Computed values

Hf3TiV8 (R3m)
functional: PBE
net magnetization: 0.01 μB/atom

SnGe3Se4 (#8)
functional: SevenNet-l3i5 (machine-learned potential)
softest optical mode frequency at q = 0 (negative if unstable): 47.22 1/cm

HfZn2GeO6 (#146)
functional: optB86b-vdW
remark: doubtful: it includes the strain energy of another functional's geometry
ΔE_f: -2.28 eV/atom

Ca3GeP (#221)
functional: PBE
density ρ: 2.375 g/cc
avg. NN distance r_NN: 2.918 Å
unit-cell parameter a: 5.389 Å
mean bond length between the P site and its 6 nearest neighbours: 2.694 Å

α-quartz SiO2 (P3221)
functional: HSE03
theoretical band-gap energy: 7.44 eV
experimental value: band gap = 8.9 eV (α-quartz)

AgLi4Br5 (#166), in the unit cell of Li4AgCl5
functional: r²SCAN
average electron effective mass: 0.55 m₀

KLiHI (P4mm), +1.5% biaxial strain in the (100) plane
functional: LDA
theoretical direct gap E_g,dir: 3.511 eV

cubic perovskite MoBaO3, under 2 GPa
functional: PBEsol
remark: without LO-TO splitting
highest optical phonon frequency at Γ: 577 1/cm

Ti2TaC3 (#164)
functional: PBEsol
average volume per atom: 10.3 Å³ per atom

InGaN2 (#26), Pm ordering, 67% unlike pairs
functional: GFN1-xTB (tight binding)
relative energy E_rel (reference: P3m1 ordering): -38.26 meV atom⁻¹

CoMnAs2 (Pmn21), at 4 GPa
functional: MACE-MPA-0 (machine-learned potential)
average volume per atom: 13.7 Å³ per atom

Al2NP (P3m1)
functional: SevenNet-l3i5 (machine-learned potential)
remark: doubtful: it includes the strain energy of another functional's geometry
ΔE_f: -0.56 eV/atom

Mn2PtPd5 (P4/mmm)
functional: rSCAN
remark: doubtful: it includes the strain energy of another functional's geometry
ΔE_f: -0.40 eV/atom

Sn3CdO4 (C2/m), on the lattice of Sn3GeO4
functional: rev-vdW-DF2
average electron effective mass: 0.78 m₀

Al7Ga6Co13 (#148)
functional: PBE
net magnetization: 0.29 μB/atom

chalcopyrite CdSiAs2
functional: mBJ
average electron effective mass: 0.11 m₀

GeSiC2 (#160)
functional: LDA
average volume per atom: 14.3 Å³ per atom

YZnNa3Se4 (#215)
functional: PBE
average volume per atom: 28.5 Å³ per atom

cubic perovskite AlLaO3, biaxial ε_∥ = -0.8%, (001) plane
functional: PBEsol
remark: doubtful
harmonic mean of the directional hole effective masses: 0.882 m₀

VSeO5 (#62)
functional: WC
remark: doubtful
D(E) averaged from about 0.4 eV below to about 0.4 eV above E_F: 0.193 states/eV per atom
spin polarization near the Fermi level: 86.66 %

Bi2Fe3Cr3 (#187)
functional: PBE
unit-cell parameter a: 5.848 Å
lattice parameter c: 4.343 Å
density ρ: 9.572 g/cc
avg. NN distance r_NN: 2.477 Å

Al2BiScO6 (#146), +1.6% axial strain in the [1-100] direction
functional: PBE
average volume per atom: 10.8 Å³ per atom

MoWS2Se2 (#187)
functional: PBE
remark: doubtful: it includes the strain energy of another functional's geometry
ΔE_f: -0.75 eV/atom

AlCr2VO6 (#146), biaxial ε_∥ = -1%, (0001) plane
functional: HSEsol
remark: not the ground state
largest single-site spin moment (m_max): 2.483 μ_B